HSE06 predicts that In-W-O in the amorphous phase, cation composition In:W = 5:1 (remark: a learned potential made the glass; not checked against measurements) has a share of the lowest empty state on In of 43 %, a share of the lowest empty state on W of 2 % and a share of the lowest empty state on O of 55 %.
r2SCAN+rVV10 predicts that an unsupported (100) nanosheet comprising 2 cationic layers of orthorhombic Pca21-HfO2 (polarization along c, fluorine substituted for oxygen 2:1 on both surfaces, 2 O replaced per surface per 25 Å² cell) (remark: not checked against measurements) has a change from the bulk in the spacing between cation layers 1 and 2 (counted from the surface, mean of both faces) of 1.7 %.
r2SCAN+rVV10 predicts that one K atom on free-standing graphene with a divacancy whose 4 rim atoms are replaced by N and O in turn (where it lands) has a Bader charge of K of 0.89 e, a Hirshfeld moment of K of 0.00 μB, a net spin moment of 0 μB, a shortest K-N distance of 2.62 Å and a shortest K-O distance of 2.65 Å.
CCSD(T)//ωB97X-D3(BJ) predicts that the dissociation of an isolated AlHBr2 molecule into AlBr2 and H⁻ upon capture of a free electron (remark: not checked against measurements) has a thermochemical threshold energy at 0 K of 2.80 eV.